Q: What does DFT-PBEsol give for Ga$_{2}$Sc$_{3}$InN$_{6}$ (Cm, No. 8)?
A: The avg. distance from Ga to its 6 NNs is 2.184 Å.